Simulation summary

Y2Si3N6 [C2/m] / DFT-r2SCAN / one-third of the trace of the high-frequency dielectric tensor 5.213 / isotropically averaged refractive index n(λ → ∞) 2.283
BaZnTe2O7 [Ama2], -2% biaxial strain in the (001) plane / DFT-r2SCAN (remark: without LO-TO splitting) / highest-frequency Γ mode without LO–TO splitting 808 1/cm
GaAlPSb [#25] / DFT-r2SCAN / frequency of the lowest Γ-point optical mode (negative values denote imaginary frequencies) 83.65 1/cm / directionally averaged lattice thermal conductivity κL at 300 K 30.56 W/(m·K) / κl,avg (300 K, no isotope scattering) 31.47 W/(m·K)
Ca2AuGa [Fm-3m] / DFT-r2SCAN / frequency of the lowest Γ-point optical mode (negative values denote imaginary frequencies) 65.74 1/cm / EPC constant λ 0.448 / mean free path of electrons at 300 K 7.548 nm
KRb₃Sr₄Bi₂As₂ [#44] / r2SCAN+SOC / volume 43.7 Å³ per atom
Rb₄KH₅ [#166], -3% isotropic strain within the (0001) plane / DFT (LDA) / energy difference ΔE with respect to the unstrained lattice 4.229 meV per atom / mean in-plane stress (negative in compression) -0.965 GPa
Ag₄SiGeSeS₅ [#8] / DFT (LDA) (remark: doubtful: it includes the strain energy of another functional's geometry) / ΔEf -0.29 eV per atom
GaCl₂I [#12], at 3 gigapascals / PET-OMat-S+D3(BJ) (machine-learned potential) / frequency of the lowest Γ-point optical mode (negative values denote imaginary frequencies) 18.02 1/cm
ZrIrCuIn [#216] / PET-MAD-S 1.6 (machine-learned potential) / Hill-averaged shear modulus GH 42.92 GPa / E_VRH 117.1 GPa / elastic tensor component C11 174.7 GPa / elastic tensor component C12 128.6 GPa / elastic tensor component C44 64.95 GPa / Poisson's ratio νH in the Hill approximation 0.364
NaInSe2 [C2] / PET-MAD-S 1.6 (machine-learned potential) / ΔEf -0.98 eV per atom
WMoSn [#139] / PBEsol+DMFT / calculated bandgap energy 0.00 eV
Cs₂AgBiBr₆ [#225], at 4 gigapascals / DFT (LDA) / directionally averaged hole effective mass (harmonic mean) 0.292 mₑ
Rb4Li4Te3Se [I4mm] / DFT-r2SCAN / ΔEf -1.28 eV per atom
BaSrCuO₂Se [#139] / MACE-MPA-0 (machine-learned potential) / ΔEf -1.85 eV per atom
Ca₆AgAuIn₄ [#139] / HSEsol / volume 26.4 Å³ per atom
MgCd₂ZnTe₄ [#160] / DFT-r2SCAN / volume 33.2 Å³ per atom
IrO₂ [#136], shear strain of +3.38% between the [100] and [001] directions / DFT-r2SCAN / frequency of the lowest Γ-point optical mode (negative values denote imaginary frequencies) 178.7 1/cm
ZrSnSSe3 [Cm] / DFT (LDA) / ΔEf -0.98 eV per atom
As₃SbSe₂Te₄ [#160] / rVV10 (remark: doubtful: the gap is so narrow that the bands may be crossed or inverted) / calculated bandgap energy 0.09 eV
Cd4S2SeTe [R3m] / DFT-HSE06 / calculated direct band gap 0.755 eV / directionally averaged hole effective mass (harmonic mean) 0.312 mₑ
LaCuSi3 [I4mm] / PET-MAD-S 1.6 (machine-learned potential) / incompressibility 101 GPa
ScRhNiCu [F-43m] / WC / average band velocity magnitude at EF 3.085 10⁵ m/s
C40 VSi₂ [#180], shear strain of +2.25% between the [112̄0] and [11̄00] directions / DFT-HSE06 / frequency of the lowest Γ-point optical mode (negative values denote imaginary frequencies) 167.1 1/cm
MoSi2-type AlAu2 [I4/mmm] / DFT-PBEsol / volume 16.1 Å³ per atom
Ga2AlNSb2 [Imm2] / DFT-HSE06 / ΔEf -0.17 eV per atom
1T-VTe₂, shear strain of +4.5% between the [11̄00] and [112̄0] directions / rVV10 / frequency of the lowest Γ-point optical mode (negative values denote imaginary frequencies) 96.80 1/cm
Sc₂Co₃Ir [#166] / optB86b-vdW / mean density of states in a window of roughly ±0.4 eV centred on EF 1.249 states/eV per atom
Ag2PbBr4 [C2/m], -0.75% biaxial strain in the (010) plane / DFT-PBEsol / b 4.515 Å / c 7.407 Å / ρ_calc 5.716 g cm⁻³ / first-shell Pb bond distance (max.) 3.016 Å
WTiO₄ [#44] / DFT-PBEsol / frequency of the lowest Γ-point optical mode (negative values denote imaginary frequencies) 121.3 1/cm
TiW₂CN₂ [#38] / DFT-r2SCAN / mean density of states in a window of roughly ±0.2 eV centred on EF 0.051 states/eV per atom
ScSn₂NbO₆ [#38] / DFT-r2SCAN / directionally averaged hole effective mass (harmonic mean) 0.599 mₑ / Hill-averaged shear modulus GH 37.72 GPa / E_VRH 100.1 GPa / Poisson's ratio νH in the Hill approximation 0.327 / speed of sound (longitudinal, polycrystalline) 5.135 km/s
AuGaSe₂ [#84], +2% equibiaxial strain in (110), other strain components zero / DFT-r2SCAN (remark: without LO-TO splitting) / highest-frequency Γ mode without LO–TO splitting 279 1/cm